| crystal | space group | system | functional | remark | ΔEf [eV/atom] | measured |
|---|---|---|---|---|---|---|
| silica (SiO2) | I41/amd | relaxed from anatase | DFT (PBEsol) | - | -2.72 | SiO2 (phase not stated): formation enthalpy = -910.9 kJ/mol (298 K) |
| Cr5Mo2 | I4/mmm | - | DFT (r2SCAN) | doubtful: the reference from which the result counts may be unsound | 0.30 | - |